We ran LAK on r2SCAN geometries on an O atom (bonded to 2 Ga and 1 Zn; 2.78 Å from the defect) at an O vacancy holding two H (charge 0; as two H on metals; the missing O was bonded to 2 Ga and 1 Zn; nearest metals Zn at 1.7 Å, Ga at 2.3 Å, Ga at 2.3 Å, Zn at 3.4 Å and Ga at 3.4 Å) in non-crystalline Ga-Zn oxide of metal composition Ga:Zn = 1:2 (remark: such values missed their lab check; a learned potential made the glass) and found that its ¹⁷O quadrupolar coupling constant C_Q is 4.57 MHz. When an O atom (bonded to 1 In and 2 Ga; 2.43 Å from the defect) at an O vacancy (charge +2; the missing O was bonded to 3 Ga; nearest metals Ga at 1.6 Å, Ga at 2.3 Å, Ga at 3.0 Å, Ga at 3.2 Å and Ga at 3.3 Å) in amorphous In-Ga-Zn oxide (In:Ga:Zn = 1:4:1) is calculated with LAK on r2SCAN geometries (remark: such values missed their lab check; a learned potential made the glass; includes a lasting rearrangement of the glass; the sign means little, as η is near 1), the ¹⁷O quadrupolar coupling constant C_Q is -5.76 MHz. When an O atom (bonded to 1 In and 2 Ga; 3.24 Å from the defect) at an O vacancy (charge 0; the missing O was bonded to 1 In, 1 Ga and 1 Zn; nearest metals In at 1.8 Å, Ga at 2.0 Å, Zn at 2.2 Å, In at 3.3 Å and In at 3.5 Å) in non-crystalline In–Ga–Zn oxide with [In]:[Ga]:[Zn] = 2:3:1 is calculated with LAK on r2SCAN geometries (remark: such values missed their lab check; a learned potential made the glass; includes a lasting rearrangement of the glass), the ¹⁷O quadrupolar coupling constant C_Q is 4.87 MHz. We ran HSE06 on r2SCAN geometries on an O atom (bonded to 4 In at 2.11 to 2.25 Å) in amorphous In-Zn oxide (In:Zn = 5:1) (defect-free, quenched sample 7) (remark: such values missed their lab check; a learned potential made the glass) and found that its ¹⁷O quadrupolar coupling constant C_Q is 2.17 MHz. When an O atom (bonded to 1 In and 3 Zn; 3.46 Å from the defect) at an O vacancy (charge 0; the missing O was bonded to 2 In and 2 Zn; nearest metals Zn at 1.5 Å, Zn at 1.6 Å, In at 2.3 Å, In at 2.6 Å and Zn at 2.9 Å) in non-crystalline In-Zn oxide of metal composition In:Zn = 1:2 is calculated with HSE06 on r2SCAN geometries (remark: such values missed their lab check; a learned potential made the glass), the ¹⁷O quadrupolar coupling constant C_Q is 2.18 MHz. We ran r2SCAN meta-GGA on an O atom (bonded to 2 In and 1 Ga; 2.72 Å from the defect) at an O vacancy (charge +2; the missing O was bonded to 2 In and 2 Ga; nearest metals In at 1.8 Å, Ga at 2.1 Å, In at 2.2 Å, Ga at 2.6 Å and Ga at 3.4 Å) in non-crystalline In-Ga oxide of metal composition In:Ga = 2:1 (remark: such values missed their lab check; a learned potential made the glass; includes a lasting rearrangement of the glass) and found that its ¹⁷O quadrupolar coupling constant C_Q is 4.35 MHz and its η<sub>Q</sub> is 0.14. We ran LAK on r2SCAN geometries on an O atom (bonded to 4 In; to 3 In without the defect; 3.09 Å from the defect) at interstitial H (charge -1; as H on metal; nearest metals Zn at 1.7 Å, In at 1.9 Å, Zn at 2.9 Å, Zn at 3.3 Å and Zn at 3.4 Å) in non-crystalline In-Zn oxide of metal composition In:Zn = 1:1 (remark: such values missed their lab check; a learned potential made the glass; usually not the lowest form at this charge; includes a lasting rearrangement of the glass) and found that its ¹⁷O quadrupolar coupling constant C_Q is 2.32 MHz. When an O atom (bonded to 2 In and 1 Zn; to 3 In and 1 Zn without the defect; 3.45 Å from the defect) at an O vacancy holding two H (charge +2; as one H on metal and a hydroxyl; the missing O was bonded to 4 In; nearest metals In at 1.9 Å, In at 2.4 Å, In at 2.5 Å, In at 2.9 Å and Zn at 3.5 Å) in non-crystalline In-Zn oxide of metal composition In:Zn = 2:1 is calculated with HSE06 on r2SCAN geometries (remark: such values missed their lab check; a learned potential made the glass), the ¹⁷O quadrupolar coupling constant C_Q is 3.86 MHz. When an O atom (bonded to 1 In and 3 Zn; 2.61 Å from the defect) at interstitial H (charge +1; as a hydroxyl; nearest metals Zn at 2.4 Å, Zn at 2.4 Å, Zn at 2.5 Å, Zn at 2.8 Å and Zn at 2.8 Å) in non-crystalline In-Zn oxide of metal composition In:Zn = 1:5 is calculated with LAK on r2SCAN geometries (remark: such values missed their lab check; a learned potential made the glass), the ¹⁷O quadrupolar coupling constant C_Q is -2.37 MHz. We ran LAK on r2SCAN geometries on an O atom (bonded to 3 Ga; 2.51 Å from the defect) at interstitial H (charge -1; as H on metal; nearest metals Ga at 1.6 Å, Ga at 1.7 Å, Ga at 2.7 Å, Ga at 3.1 Å and Ga at 3.1 Å) in amorphous In-Ga oxide (In:Ga = 1:5) (remark: such values missed their lab check; a learned potential made the glass; usually not the lowest form at this charge) and found that its ¹⁷O quadrupolar coupling constant C_Q is 5.02 MHz. When an O atom (bonded to 1 In and 3 Zn; 3.44 Å from the defect) at an O vacancy (charge +2; the missing O was bonded to 2 In and 2 Zn; nearest metals In at 2.4 Å, In at 2.4 Å, Zn at 2.6 Å, Zn at 3.4 Å and Zn at 3.5 Å) in non-crystalline In–Ga–Zn oxide with [In]:[Ga]:[Zn] = 2:1:3 is calculated with r2SCAN meta-GGA (remark: such values missed their lab check; a learned potential made the glass), the ¹⁷O quadrupolar coupling constant C_Q is 3.07 MHz and the η<sub>Q</sub> is 0.20. When an O atom (bonded to 3 Ga; 3.81 Å from the defect) at interstitial H (charge -1; as a hydroxyl; nearest metals Ga at 2.4 Å, Ga at 2.5 Å, Ga at 2.7 Å, Ga at 2.7 Å and Ga at 2.8 Å) in Ga<sub>2</sub>O<sub>3</sub> (amorphous) is calculated with r2SCAN meta-GGA (remark: such values missed their lab check; a learned potential made the glass; metals trap two of the electrons), the ¹⁷O quadrupolar coupling constant C_Q is 4.85 MHz and the η<sub>Q</sub> is 0.16. When an O atom (bonded to 3 In; 3.79 Å from the defect) at an O vacancy holding one H (charge +1; as H on metal; the missing O was bonded to 4 In; nearest metals In at 2.2 Å, In at 2.3 Å, In at 2.3 Å, In at 2.6 Å and In at 3.9 Å) in amorphous In2O3 is calculated with LAK on r2SCAN geometries (remark: such values missed their lab check; a learned potential made the glass), the ¹⁷O quadrupolar coupling constant C_Q is 4.73 MHz. We ran LAK on r2SCAN geometries on an O atom (bonded to 4 Zn; 2.52 Å from the defect) at an O vacancy (charge 0; the missing O was bonded to 1 Ga and 2 Zn; nearest metals Zn at 1.3 Å, Ga at 1.6 Å, Ga at 2.8 Å, Zn at 2.9 Å and Zn at 3.4 Å) in non-crystalline In–Ga–Zn oxide with [In]:[Ga]:[Zn] = 1:3:6 (remark: such values missed their lab check; a learned potential made the glass) and found that its ¹⁷O quadrupolar coupling constant C_Q is 2.06 MHz. We ran r2SCAN meta-GGA on an O atom (neighbours In at 2.12 Å (which has 5 O), In at 2.21 Å (5 O), In at 2.21 Å (6 O), In at 2.23 Å (6 O); 2.67 Å from the defect) at an O vacancy (charge 0; the missing O was bonded to 4 In; nearest metals In at 1.8 Å, In at 2.0 Å, In at 2.4 Å, In at 2.6 Å and In at 3.3 Å) in non-crystalline In-Ga oxide of metal composition In:Ga = 3:1 (remark: such values missed their lab check; a learned potential made the glass; it may ionize in a larger cell; the sign means little, as η is near 1) and found that its ¹⁷O quadrupolar coupling constant C_Q is 1.26 MHz and its η<sub>Q</sub> is 0.93. We ran r2SCAN meta-GGA on an O atom (bonded to 3 In and 1 Ga; to 3 In without the defect; 3.36 Å from the defect) at interstitial H (charge -1; as a hydroxyl; nearest metals Zn at 2.6 Å, Zn at 2.7 Å, In at 3.0 Å, Ga at 3.5 Å and In at 3.8 Å) in amorphous InGaZnO4 of low density (4.75 g/cm³) (remark: such values missed their lab check; a learned potential made the glass; the structure isn't a minimum in HSE06; metals trap two of the electrons, and in HSE06 such forms are almost never as stable as charge +1; includes a lasting rearrangement of the glass) and found that its ¹⁷O quadrupolar coupling constant C_Q is 4.78 MHz and its η<sub>Q</sub> is 0.31.